With r2SCAN, we obtain for RbScSiO4 [R-3] a calculated smallest direct band-gap energy Eg,dir of 3.65 eV.

Calculations on CoICl [Cc] with r2SCAN+U+rVV10 yield an E_form of -0.61 eV atom⁻¹.